DFT results

4H-SiC(0001), with one H on each top Si atom, after replacing 9.2 H per nm² by Br, 0.98 nm² cell / HSE06//r2SCAN+rVV10 (remark: a rebuilt layer, which a real surface needn't reach; on the hexagonally stacked one of this polytype's two terraces; r2SCAN+rVV10 missed its lab check on level shifts) / E<sub>VBM</sub> − E<sub>vac</sub> for the upper half of the slab: -5.70 eV / CBM of the slab's upper half vs. vacuum: -3.87 eV
(10-10) surface of β-Si<sub>3</sub>N<sub>4</sub> bearing 4.5 NH<sub>2</sub> and 4.5 NH per nm², after 1.5 NH<sub>2</sub> per nm² were replaced by F, 1.32 nm² slab cell / HSE06//r2SCAN+rVV10 / E<sub>VBM</sub> − E<sub>vac</sub> for the upper half of the slab: -5.77 eV / CBM of the slab's upper half vs. vacuum: -0.77 eV